First-principles data

The mean spectrum of 8 random O atoms in amorphous InGaZnO4 (defect-free, quenched sample 5, 1 eV broadening, energy scale calibrated to ZnO's measured peak) was studied in r²SCAN with half a core hole (remark: such values missed their lab check; a learned potential made the glass), where its onset of the O K-edge absorption (where the cross-section reaches 0.25 Mb) equals 532.07 eV, its centroid of the O K-edge absorption (over 528 to 548 eV) equals 538.85 eV, its peak energy of the O K-edge absorption (1st of 2 peaks) equals 535.1 eV and its peak energy of the O K-edge absorption (2nd of 2 peaks) equals 538.6 eV.